formula & system & method & remark & electron optical mass [m0] & ħω_p [eV] \\
\hline
HfS2 (P-3m1) with Br on 2.08% of the S sites (6.2×10²⁰ cm⁻³) & bulk layered crystal, periodic array of neutral dopants, at the undoped r2SCAN+rVV10 lattice, no spin-orbit coupling & r²SCAN on r²SCAN+rVV10 geometries & the same calculation in HSE06 missed its lab check & 0.724 & 1.09 \\